When WV2O8 [Cm, #8] is calculated with r2SCAN+U, the net moment is 0.00 μB per atom.

We ran r2SCAN on Ca3(BO3)P [P63/mmc] and found that its net moment is 0.00 μB per atom.

We ran r2SCAN+rVV10 on SiSe [Fm-3m, #225] and found that its net moment is 0.00 μB per atom.

When HfCoSi [Pnma] is calculated with r2SCAN, the net moment is 0.27 μB per atom.

When Ir2Cr2C [R-3m, #166] is calculated with PBEsol, the net moment is 0.00 μB per atom.

When Sr2TeF2 [I4/mmm, #139] is calculated with r2SCAN, the net moment is 0.00 μB per atom.

We ran r2SCAN on Hf3NbC4 [R-3m] and found that its net moment is 0.00 μB per atom.

When VCrO3 [R-3, #148] is calculated with r2SCAN+U, the net moment is 0.00 μB per atom.

We ran r2SCAN on Li2SiO3 [Cmc21, #36] and found that its net moment is 0.00 μB per atom.

When CaMgF4 [P2/c] is calculated with r2SCAN, the net moment is 0.00 μB per atom.

We ran r2SCAN on cubic perovskite CaRbH3 and found that its net moment is 0.00 μB per atom.

When VTi15O24 [P1, #1] is calculated with HSE06, the net moment is 0.03 μB per atom.